## Ru2CoCu2Al5 in P4mm, Fe substituting for Co, 1 in 4
r2SCAN+rVV10 results
remark: doubtful
substitutional energy: 0.65 eV

## scheelite-type calcium molybdenum oxide, Ir atom occupying a Ca lattice site (Ir_Ca), 1 in every 8 substituted
r2SCAN+rVV10 results
substitutional energy: 10.49 eV

## Li3NbO4 (trilithium niobate) in P2/c, Zn atom occupying a Li lattice site (Zn_Li) (site 2 of 3), 1 in every 12 substituted
PBEsol results
substitutional energy: 3.50 eV

## face-centered cubic gold, substitutional vanadium, 1 in every 27 substituted
r2SCAN results
substitutional energy: -0.10 eV

## ilmenite-type zinc metagermanate, Au atom occupying a Zn lattice site (Au_Zn), 1 in every 8 substituted
LDA results
remark: doubtful: it includes the strain energy of another functional's geometry
substitutional energy: 5.29 eV

## Mg3TaPd4 in P4/mmm, V substituting for Ta, 1 in 4
r2SCAN results
substitutional energy: 0.10 eV

## Ca2Mg3Ga in R-3m, Sn substituting for Ga, 1 in 4
PBEsol results
substitutional energy: -0.56 eV

## Pd2Ag5 in C2/m, Pb substituting for Ag (site 1 of 3), 1 in 20
r2SCAN+rVV10+SOC results
remark: doubtful: it includes the strain energy of another functional's geometry
substitutional energy: 0.13 eV

## Ga2In in Fd-3m, Pb atom occupying an In lattice site (Pb_In), 1 in every 8 substituted
r2SCAN results
substitutional energy: 0.03 eV

## VNbO5 in Pnma, Bi atom occupying a Nb lattice site (Bi_Nb), 1 in every 4 substituted
HSE06 results
substitutional energy: 7.99 eV

## Ag3PS4 (silver tetrathiophosphate) in Pmn21, Co atom occupying an Ag lattice site (Co_Ag) (site 2 of 2), 1 in every 12 substituted
PBEsol results
substitutional energy: 0.56 eV

## SnAu5 in R32, Sc atom occupying a Sn lattice site (Sc_Sn), 1 in every 4 substituted
HSE06 results
remark: doubtful
substitutional energy: -2.22 eV